{"formula": "metacinnabar (HgS)", "case": "(110) face, 4.2 Å film", "xc": "r²SCAN", "electron affinity χ [eV]": 4.28}
{"formula": "tetragonal rutile VO2(001) surface", "case": "5.7 Å film", "xc": "PET-OMat-S (machine-learned potential)", "specific surface energy [J/m^2]": 1.23}
{"formula": "intermetallic Cu4InAu3Sn4", "sg": "P4mm", "case": "Cd dopant on an Au site (site 3 of 3), 1 in 6", "xc": "PBEsol", "remark": "doubtful: it includes the strain energy of another functional's geometry", "substitutional energy [eV]": 0.40}
{"formula": "W2MoN3 (tungsten molybdenum nitride)", "sg": "P3m1", "case": "neutral N vacancy (site 5 of 6), 48-atom cell", "xc": "PBE", "avg. 1NN radial relaxation around the defect (+ outward, − inward) [Å]": -0.105, "greatest distance moved by any host atom [Å]": 0.142}
{"formula": "InAlPSb", "sg": "R3m", "xc": "PBEsol", "heat of formation [eV/atom]": -0.18}
{"formula": "MoFeP (molybdenum iron phosphide)", "sg": "Pnma", "case": "(010) face, 3.6 Å film", "xc": "PBEsol", "remark": "doubtful", "work function [eV]": 4.82}
{"formula": "B2AsSb(11-20) surface", "sg": "R3m", "case": "3.5 Å film", "xc": "RPBE", "E_vac − E_VBM [eV]": 4.84}
{"formula": "SnGeSi", "sg": "P3m1", "case": "As dopant on a Ge site (next to 1 Ge and 3 Sn), 1 in 8", "xc": "PBEsol+D3(BJ)", "remark": "doubtful", "near-Fermi-level density of states (DOS, window half-width ≈ 0.4 eV) [states/eV per atom]": 0.152}
{"formula": "Li2IrReO6 (lithium iridium rhenium oxide)", "sg": "R-3", "case": "(11-20) face, 7.7 Å film", "xc": "MACE-MPA-0 (machine-learned potential)", "specific surface energy [J/m^2]": 0.94}
{"formula": "galena (PbS)", "case": "(110) face, 8.3 Å film", "xc": "PBE", "remark": "doubtful: it includes the strain energy of another functional's geometry", "specific surface energy [J/m^2]": 0.25}
{"formula": "MgCd2Zn3O6 (magnesium cadmium zinc oxide)", "sg": "R3", "case": "Sb dopant on a Cd site (site 2 of 2), 1 in 4", "xc": "PBE", "cell length a [Å]": 5.965, "unit-cell parameter c [Å]": 16.59, "mean dopant–neighbour distance over the 4 closest atoms [Å]": 2.141, "ΔV/V (per-atom volumes) [%]": 1.335}
{"formula": "ScInAlGaO6", "sg": "R3", "xc": "PBE", "mixing energy relative to In2AlGaO6 and Sc2AlGaO6 in the R3 structure [meV/atom]": 7.830}
{"formula": "Sn3ZnO4 (tin zinc oxide)", "sg": "Pmm2", "case": "2D form, 1 layer", "xc": "LAK", "remark": "doubtful", "E_vac − E_VBM [eV]": 5.16}
{"formula": "PbSi3CGe3(010) surface", "sg": "Cm", "case": "7.7 Å film", "xc": "LDA", "near-Fermi-level density of states (DOS, window half-width ≈ 0.2 eV) [states/eV per atom]": 0.283}
{"formula": "Zn2TiO4", "sg": "P4322", "case": "Zr substituting for Ti, 1 in 4", "measured": "undoped Zn2TiO4 (cubic inverse spinel, Fd-3m): optical gap 3.44 eV (direct Tauc plot, phase assigned within multiphase powder, diffuse reflectance Tauc plot)", "xc": "HSE03", "calculated largest energy gap near the Fermi level [eV]": 3.932, "calculated gap between the highest occupied and lowest unoccupied levels [eV]": 3.932}
{"formula": "zinc-blende InSb", "sg": "F-43m", "case": "(110) surface, 7.0 Å film", "measured": "electron affinity 4.59 eV (single crystal, (110) face, photoelectric threshold minus gap)", "xc": "HSE06", "electron affinity χ [eV]": 4.16}